Computed values

Task: estimate the r2SCAN+rVV10 result for a shorted capacitor of polar (Pca21) HfO2 (001) between Ti-ended TiN(111) electrodes (8 cation planes thick, rock-salt TiN strained to fit the film, abrupt single-domain model, polarization counted from cubic fluorite, with 1 O removed for each outermost cation at its top interface) (remark: not checked against measurements).
Answer: V_TE at which both polarities are equally favorable in energy (first-order estimate) 0.11 V